* LiNiPO<sub>4</sub> (space group Pnma): HSEsol (remark: not the ground state) total magnetic moment per atom 0.3 Bohr magnetons per atom
* altaite (PbTe), uniaxial [001] strain of +2%, laterally clamped: GFN1-xTB (tight binding) E(ε) − E(0) 11.28 meV atom⁻¹, uniaxial stress (tension positive) 5.756 GPa
* TiPb<sub>2</sub>C<sub>3</sub> (space group P3m1): PBEsol formation energy 1.3 eV atom⁻¹
* AlBNSb (space group Pmm2): r2SCAN+D4 density of electronic states g(E) within roughly 0.2 eV on either side of the Fermi level 0.224 states/eV per atom